DFT results

We ran PBE on rock salt MgS (Fm-3m, cubic) (+3% biaxial strain in the (001) plane, other dimensions held) and found that its min. optical phonon freq. at Γ (imag. as negative) is 157.6 cm-1, its mean clamped-ion dielectric constant is 5.396, its directionally averaged long-wavelength refractive index is 2.323 and its linear birefringence (e-ray index minus o-ray index) is -0.017. Experiment gives unstrained MgS (halite structure, Fm-3m) a refractive index of 2.27 (at 589 nm). Experiment gives unstrained MgS (rock-salt, Fm-3m) an electronic permittivity of 5.11.